DFT results

crystal & symmetry & case & theory & remark & top optical phonon [cm⁻¹] \\
\hline
Mn$_{2}$VO$_{4}$ & C2/m, no. 12 & lattice parameters set to Zn$_{2}$VO$_{4}$ values & r2SCAN meta-GGA & doubtful: this method may have relaxed the cell to another structure than the given one; without LO-TO splitting & 631 \\
Ta$_{2}$CB & P$\bar{6}$m2, no. 187 & - & DFT-LDA & without LO-TO splitting & 731 \\